Computed values

According to mBEEF, an atomically thin sheet of H₂CoO₂ (parallel spin configuration) has a work function Φ of 2.38 eV. At the MS2 level, a sheet of GeSeTe (+0.5% biaxial strain in its plane) (remark: doubtful) shows a work function Φ of 5.20 eV. According to r2SCAN, an atomically thin sheet of NbMoS₄ has a work function Φ of 6.18 eV. At the r2SCAN level, an atomically thin sheet of NbWTe₄ (uniaxially strained in-plane by +1%, normal to a shortest lattice vector) shows a work function Φ of 5.06 eV. According to LDA, an atomically thin sheet of MoTe₂ (in-plane strain: +3.2%, biaxial) (remark: doubtful) has a work function Φ of 5.02 eV. According to r2SCAN+rVV10, an atomically thin sheet of HfZrTaS₆ (in-plane strain: +2.4%, biaxial) (remark: doubtful) has a work function Φ of 5.24 eV. At the r2SCAN level, a sheet of HfTaS2Se2 (+4.8% biaxial strain in its plane) shows a work function Φ of 5.03 eV. According to LDA, an atomically thin sheet of TaS₂ has a work function Φ of 5.27 eV. At the PBEsol level, a sheet of HfZrTi2Se8 shows a work function Φ of 5.33 eV. At the MVS level, a sheet of TaMoS2Se2 (remark: doubtful) shows a work function Φ of 6.11 eV. According to r2SCAN, an atomically thin sheet of ZrSnSe₄ has a work function Φ of 6.18 eV. At the PBEsol level, an atomically thin sheet of TiS₂ (remark: doubtful) shows a work function Φ of 5.73 eV. According to rev-vdW-DF2, an atomically thin sheet of SnSeTe has a work function Φ of 5.57 eV. At the optB88-vdW level, an atomically thin sheet of TaSSe (remark: doubtful) shows a work function Φ of 6.00 eV. At the SCAN+rVV10 level, a sheet of Ge2S3Te shows a work function Φ of 5.41 eV. According to r2SCAN, an atomically thin sheet of CrSe₂ (remark: not the ground state) has a work function Φ of 6.08 eV. According to WC, an atomically thin sheet of NbS₂ (+2% in-plane uniaxial strain perpendicular to the shortest lattice vector, other dimensions fixed) has a work function Φ of 5.29 eV. According to r2SCAN, an atomically thin sheet of CuCl₂ (uniaxially strained in-plane by -2.4%, normal to a shortest lattice vector) (remark: doubtful: the run may have ended in a false, metastable or unconverged electronic or spin state) has a work function Φ of 6.75 eV. According to SOGGA, an atomically thin sheet of WSnSeS₃ (lattice fixed to that of WReSeS₃) has a work function Φ of 5.26 eV. At the rev-vdW-DF2 level, an atomically thin sheet of ordered SnSe₀.₅Te₀.₅ (lattice fixed to that of Ge₂SeTe) shows a work function Φ of 3.82 eV. At the PBEsol level, an atomically thin sheet of Si₅P (lattice fixed to that of As₅P) (remark: doubtful) shows a work function Φ of 4.47 eV. According to PBEsol, an atomically thin sheet of OsReO₆ (in-plane strain: +3.2%, biaxial) (remark: doubtful) has a work function Φ of 6.19 eV. According to LDA, a sheet of HfSn3Se8 (remark: doubtful) has a work function Φ of 6.00 eV. According to LDA, an atomically thin sheet of ordered HfSe₀.₇₅Te₁.₂₅ has a work function Φ of 5.01 eV.